First-principles data

Compound; Symmetry; Case; Theory; Remark; Result
ZnO; -; vacancy–Ga complex (VZn–GaZn), spin magnetic moments of 2 and 1 μB in charge states +1 and 0, respectively; r²SCAN + one-dimensional multiphonon theory with HSE06 coupling; "less sure for a partly filled level; one charge would lose its carrier to a band; from an extrapolated curve; other routes probably dominate; such values missed their lab check badly, and real capture can be far faster"; direct multiphonon-emission cross section for conduction-band electron capture at 300 K, q = +1 4.6e-24 cm²
AlN; -; H–Ti complex (Hᵢ–Ti_Al), total magnetic moment 1 μB for q = +1 and 0 μB for q = 0, metastable configuration at q = 0; DD-r²SCAN + one-dimensional multiphonon theory with HSE06 coupling; "one charge is never the lowest (negative U); a lower electronic state was found; such values missed their lab check badly, and real capture can be far faster"; direct multiphonon-emission cross section for conduction-band electron capture at 300 K, q = +1 1.9e-14 cm²
Si; -; O substitutional (OSi), spin magnetic moments of 0 and 1 μB in charge states 0 and -1, respectively; HSE06 + one-dimensional multiphonon theory; "it has rearranged away from the named sites; from an extrapolated curve; such values missed their lab check badly, and real capture can be far faster"; "direct multiphonon-emission cross section for conduction-band electron capture at 300 K, q = 0 7e-15 cm²; direct multiphonon-emission cross section for conduction-band electron capture at 150 K, q = 0 9.8e-15 cm²; direct multiphonon-emission cross section for conduction-band electron capture at 450 K, q = 0 5.3e-15 cm²; Cn (300 K, direct multiphonon capture, defect charge q = 0 before capture) 1.5e-07 cm³/s; apparent activation energy for thermally activated electron capture, from σn(T) near 300 K, capture at charge 0 -0.02 eV"
bixbyite In₂O₃; -; vacancy–Ga complex (VIn–GaIn), 6-fold O-coordinated In site (mean distance 2.19 Å) and 6-fold O-coordinated In site (mean distance 2.19 Å), total magnetic moment 2 μB for q = +1 and 1 μB for q = 0; r²SCAN + one-dimensional multiphonon theory with HSE06 coupling; "the same atoms are lower as another defect; other routes probably dominate; such values missed their lab check badly, and real capture can be far faster"; direct multiphonon-emission cross section for conduction-band electron capture at 300 K, q = +1 2.1e-18 cm²
ordered Hf₀.₅Zr₀.₅O₂; #7; H–W complex (Hᵢ–W_Hf), spin magnetic moments of 0 and 1 μB in charge states +3 and +2, respectively; r²SCAN + one-dimensional multiphonon theory with HSE06 coupling; "the pair isn't bound at some charges; from an extrapolated curve; other routes probably dominate; such values missed their lab check badly, and real capture can be far faster"; direct multiphonon-emission cross section for conduction-band electron capture at 300 K, q = +3 1.4e-19 cm²
AlAs; -; antisite Al on the As sublattice (AlAs), spin magnetic moments of 2 and 3 μB in charge states +2 and +1, respectively; DD-r²SCAN + one-dimensional multiphonon theory with HSE06 coupling; "one charge is never the lowest (negative U); such values missed their lab check badly, and real capture can be far faster"; hole capture cross-section σp at 300 K via direct multiphonon emission, defect charge q = +1 before capture 9.2e-17 cm²
orthorhombic Si₂N₂O; #36; O-site F (FO), spin magnetic moments of 0 and 1 μB in charge states +1 and 0, respectively; r²SCAN + one-dimensional multiphonon theory with HSE06 coupling; "one charge is never the lowest (negative U); one vibration describes it poorly; other routes probably dominate; such values missed their lab check badly, and real capture can be far faster"; hole capture cross-section σp at 300 K via direct multiphonon emission, defect charge q = 0 before capture 4e-22 cm²
monoclinic HfO₂; #14; vacancy–S complex (VO–SO), first O site 3-coordinate by Hf, mean 2.08 Å, second O site 3-coordinate by Hf, mean 2.08 Å, spin-only moments 1 μB (charge +1) and 0 μB (charge 0), charge 0 in a higher-lying local minimum; r²SCAN + one-dimensional multiphonon theory with HSE06 coupling; "other routes probably dominate; depends on where the coupling is taken; such values missed their lab check badly, and real capture can be far faster"; direct multiphonon-emission cross section for conduction-band electron capture at 300 K, q = +1 9e-18 cm²
beta-SiC; -; Si-site Fe (FeSi), spin magnetic moments of 4 and 5 μB in charge states 0 and -1, respectively; r²SCAN + one-dimensional multiphonon theory with HSE06 coupling; "from an extrapolated curve; other routes probably dominate; such values missed their lab check badly, and real capture can be far faster"; hole capture cross-section σp at 300 K via direct multiphonon emission, defect charge q = -1 before capture 2.4e-16 cm²
monoclinic ZnGaInO₄; #10; Zn–W complex (ZnGa–WIn), ordered-cation cell, In site, coordination number 6 (O), d_avg = 2.19 Å, M = 0 μB (q = +2), M = 1 μB (q = +1); HISS + one-dimensional multiphonon theory with HSE06 coupling; "near or past the s-wave limit, so it only shows fast capture; such values missed their lab check badly, and real capture can be far faster"; direct multiphonon-emission cross section for conduction-band electron capture at 300 K, q = +2 4.8e-13 cm²
MgO; Fm-3m; vacancy of Mg, net spin 2 μB at charge 0 and 1 μB at charge -1; HSE06 + one-dimensional multiphonon theory; "the carrier changes its orbital on the way; from an extrapolated curve; near or past the s-wave limit, so it only shows fast capture; such values missed their lab check badly, and real capture can be far faster"; "hole capture cross-section σp at 300 K via direct multiphonon emission, defect charge q = -1 before capture 1.6e-13 cm²; hole capture cross-section σp at 150 K via direct multiphonon emission, defect charge q = -1 before capture 3.3e-13 cm²; hole capture cross-section σp at 450 K via direct multiphonon emission, defect charge q = -1 before capture 1.1e-13 cm²; direct multiphonon hole capture coefficient at 300 K for the defect in charge state -1 1.3e-06 cm³/s; local Arrhenius activation energy of the cross-section for capturing a hole at charge -1, near 300 K -0.03 eV"
GaP; -; Ga-site As (AsGa), spin magnetic moments of 0 and 1 μB in charge states 0 and -1, respectively; DD-r²SCAN + one-dimensional multiphonon theory with HSE06 coupling; "the carrier changes its orbital on the way; such values missed their lab check badly, and real capture can be far faster"; direct multiphonon-emission cross section for conduction-band electron capture at 300 K, q = 0 5.9e-15 cm²
zinc-blende Si₀.₅Ge₀.₅; -; O–vacancy complex (Oᵢ–Vac_Si), ordered alloy, total magnetic moment 1 μB for q = -1 and 0 μB for q = -2; DD-r²SCAN + one-dimensional multiphonon theory with HSE06 coupling; "the same atoms are lower as another defect; such values missed their lab check badly, and real capture can be far faster"; direct multiphonon-emission cross section for conduction-band electron capture at 300 K, q = -1 2.2e-16 cm²
ZnTe; -; vacant Te site (VTe), spin magnetic moments of 1 and 0 μB in charge states +1 and 0, respectively; HSE06 + one-dimensional multiphonon theory; "one charge is never the lowest (negative U); one vibration describes it poorly; other routes probably dominate; such values missed their lab check badly, and real capture can be far faster"; "direct multiphonon-emission cross section for conduction-band electron capture at 300 K, q = +1 1.3e-16 cm²; direct multiphonon-emission cross section for conduction-band electron capture at 150 K, q = +1 3.1e-18 cm²; direct multiphonon-emission cross section for conduction-band electron capture at 450 K, q = +1 8e-16 cm²; Cn (300 K, direct multiphonon capture, defect charge q = +1 before capture) 4.6e-09 cm³/s; apparent activation energy for thermally activated electron capture, from σn(T) near 300 K, capture at charge +1 0.13 eV"
α-quartz SiO₂; -; Ge–C complex (GeSi–CSi), spin magnetic moments of 1 and 0 μB in charge states -1 and -2, respectively; HSE06 + one-dimensional multiphonon theory; "one charge is never the lowest (negative U); the same atoms are lower as another defect; the repulsion is overstated; such values missed their lab check badly, and real capture can be far faster"; "direct multiphonon-emission cross section for conduction-band electron capture at 300 K, q = -1 6.2e-19 cm²; direct multiphonon-emission cross section for conduction-band electron capture at 150 K, q = -1 2.6e-20 cm²; direct multiphonon-emission cross section for conduction-band electron capture at 450 K, q = -1 2.6e-18 cm²; Cn (300 K, direct multiphonon capture, defect charge q = -1 before capture) 1e-11 cm³/s; apparent activation energy for thermally activated electron capture, from σn(T) near 300 K, capture at charge -1 0.10 eV"
monoclinic ZrO₂; #14; Zr-site Sb (SbZr), spin magnetic moments of 1 and 0 μB in charge states 0 and -1, respectively; r²SCAN + one-dimensional multiphonon theory with HSE06 coupling; "one charge is never the lowest (negative U); the host also self-traps holes; other routes probably dominate; such values missed their lab check badly, and real capture can be far faster"; hole capture cross-section σp at 300 K via direct multiphonon emission, defect charge q = -1 before capture 5.8e-19 cm²